Calculated properties

At the r²SCAN level, ZnK2O2 in Ibam, #72 shows an E_form of -1.48 eV per atom.
At the r²SCAN level, NaGeBrF2 in P21/m shows an electron Fröhlich coupling constant α of 5.96, a Fröhlich polaron coupling constant α_h of valence-band holes of 11.35, a mean LO-phonon energy E_LO of 26 meV, a high-frequency dielectric constant ε_∞ used in the polaron model of 2.69 and a total (electronic + ionic) dielectric constant used for polaron modeling of 6.9.